DFT results

Y2Fe2CSi2 (C2/m), at 1.5 GPa; DFT-PBEsol (remark: without LO-TO splitting); highest phonon wavenumber at q = 0 (without LO–TO splitting) 885 cm⁻¹
CuAlSe2 (P42/m, no. 84), (001) biaxial strain, ε = +2.25%; DFT-HSE06 (remark: without LO-TO splitting); highest phonon wavenumber at q = 0 (without LO–TO splitting) 441 cm⁻¹
In5GaAs3PSb2 (P1, no. 1), (010) biaxial strain, ε = +1.2%; DFT-PBEsol (remark: without LO-TO splitting); highest phonon wavenumber at q = 0 (without LO–TO splitting) 297 cm⁻¹
Hg5Se2Te3 (R3m); DFT-r2SCAN (remark: without LO-TO splitting); highest phonon wavenumber at q = 0 (without LO–TO splitting) 166 cm⁻¹